PBEsol on HSE06 geometries run on zinc-blende SiC, O dopant on a C site, 3C polytype, charge +1, spin 1/2, about Td symmetry, nucleus: Si with 4 C at 1.88 to 1.92 Å, 2.99 Å from the atom with the most spin, mean of 12 alike (remark: the cell is far too small for this state; the isotropic part lacks core polarization) finished: ²⁹Si isotropic hyperfine coupling constant = -1.09 MHz, silicon-29 dipolar hyperfine coupling constant (A∥ − A_iso)/2 = -0.36 MHz